Simulation summary

Q: What does PET-OMAD-S (machine-learned potential) give for SnMg<sub>4</sub>SiO<sub>8</sub> (space group F-43m, cubic)?
A: The bulk elastic modulus is 158 GPa.

Task: estimate the MACE-MPA-0 (machine-learned potential) result for ZnCoRhTa (space group I-4m2, tetragonal) (under 5 GPa pressure).
Answer: wavenumber of the lowest-lying optical phonon at the Brillouin zone centre (negative if imaginary) 124.3 cm^-1